## VMoGe4 in C2/m
optB88-vdW results
remark: doubtful: it includes the strain energy of another functional's geometry
energy of formation: -0.05 eV per atom

## TiHfMoC3 in Imm2
mBEEF results
energy of formation: -0.63 eV per atom

## BiSeCl in P3m1
RPA@r2SCAN results
energy of formation: -0.70 eV per atom

## MgHg2SSe2 in P3m1
r2SCAN results
energy of formation: -0.54 eV per atom

## Au3BiTe4 in C2/m
HSE06 results
energy of formation: -0.09 eV per atom

## RbI2 in I4/mmm
r2SCAN+D3(BJ)-ATM+SOC results
energy of formation: -1.39 eV per atom

## BaLi2Te2 in I4/mmm
HSE06 results
energy of formation: -1.48 eV per atom

## AuAlF6 in R-3
SOGGA11 results
energy of formation: -1.87 eV per atom

## BaCu in R-3m
rev-vdW-DF2 results
energy of formation: -0.10 eV per atom

## CsVCl6 in F-43m
MACE-MPA-0 (machine-learned potential) results
energy of formation: -1.41 eV per atom

## ZrSn3Se8 in R-3m
MS-B86bl results
remark: doubtful: it includes the strain energy of another functional's geometry
energy of formation: -0.51 eV per atom

## Hf2V2CN3 in Pmm2
HSE06 results
remark: doubtful: it includes the strain energy of another functional's geometry
energy of formation: -1.38 eV per atom

## InGa3Sb2As2 in P3m1
r2SCAN results
energy of formation: -0.29 eV per atom

## CaAuAs in P63mc
LDA results
energy of formation: -0.93 eV per atom

## CuAgCdSnS4 in I-4
MACE-MPA-0 (machine-learned potential) results
energy of formation: -0.39 eV per atom

## Pt3InSb in P-6m2
PBEsol results
energy of formation: -0.25 eV per atom

## RbCu4P3 in R-3m
HSE06 results
energy of formation: -0.05 eV per atom

## ordered In0.5Ga0.5As0.25Sb0.5P0.25 in Pm
HSE06 results
energy of formation: -0.25 eV per atom

## ZnAl2Se4 in P-42m
PET-OMat-S (machine-learned potential) results
energy of formation: -0.82 eV per atom

## Li6Ag2B in Fm-3m
BEEF-vdW results
energy of formation: 0.14 eV per atom

## ordered Hf0.5Ti0.5CoW in Imm2
PBEsol results
energy of formation: -0.14 eV per atom

## PtGaF6 in C2/m
rVV10 results
energy of formation: -1.85 eV per atom

## In3Al2P2Sb3 in R3m
rMS-RPBEl results
remark: doubtful: it includes the strain energy of another functional's geometry
energy of formation: -0.15 eV per atom

## Sn2MoSiO6 in R3
SCAN+rVV10 results
remark: doubtful: it includes the strain energy of another functional's geometry
energy of formation: -1.99 eV per atom